{"compound": "one Cr adatom at the A step of Au(111), the step with a square microfacet", "method": "DFT-PBEsol", "remark": "the same calculation in r2SCAN+rVV10 missed its lab check on barriers", "Ea for hopping on the upper terrace [eV]": 0.084, "energy barrier for hops parallel to the step, at its lower edge [eV]": 0.519, "E_hop for descent over the step (from the upper edge) [eV]": 0.447, "ESB for a descending hop (descent transition state relative to terrace transition state) [eV]": 0.350, "step-descent barrier by exchange, from the upper step edge [eV]": 0.158, "ΔEES for the exchange mechanism, ETS(descent) − ETS(terrace) [eV]": 0.060}
{"compound": "a single Bi adatom at a close-packed step of Pt(100)", "method": "DFT-PBEsol", "remark": "the same calculation in r2SCAN+rVV10 missed its lab check on barriers", "Ea for hopping on the upper terrace [eV]": 1.056, "energy barrier for hops parallel to the step, at its lower edge [eV]": 0.509, "E_hop for descent over the step (from the upper edge) [eV]": 1.195, "ESB for a descending hop (descent transition state relative to terrace transition state) [eV]": 0.220, "step-descent barrier by exchange, from the upper step edge [eV]": 1.488, "ΔEES for the exchange mechanism, ETS(descent) − ETS(terrace) [eV]": 0.513}
{"compound": "a single Sn adatom at an A step (with a square microfacet) of Cu(111)", "method": "RPBE", "remark": "the same calculation in r2SCAN+rVV10 missed its lab check on barriers", "Ea for hopping on the upper terrace [eV]": 0.034, "energy barrier for hops parallel to the step, at its lower edge [eV]": 0.207, "E_hop for descent over the step (from the upper edge) [eV]": 0.456, "ESB for a descending hop (descent transition state relative to terrace transition state) [eV]": 0.378, "step-descent barrier by exchange, from the upper step edge [eV]": 0.180, "ΔEES for the exchange mechanism, ETS(descent) − ETS(terrace) [eV]": 0.103}